2H-silicon carbide in P6$_{3}$mc, No. 186, +1.6% biaxial strain in the (0001) plane, other dimensions held by PBEsol0 => calculated E$_{gap}$ 4.0 eV [expt.: unstrained SiC (2H, P63mc): band gap = 3.2 eV]
hafnium indium carbide MAX phase by DFT-r2SCAN => calculated E$_{gap}$ 0.0 eV [expt.: band gap = 0 eV (211 MAX phase, a metal, no gap)]